DFT results

Within SevenNet-l3i5 (machine-learned potential), SrHOI (No. 12) (in the SrHOBr lattice) is found to have a bulk modulus of 38 GPa.